## Sr₃Fe₂TiO₉ [P4/mmm, tetragonal]
r2SCAN+U results
Fermi-level density of states: 0.070 per eV per atom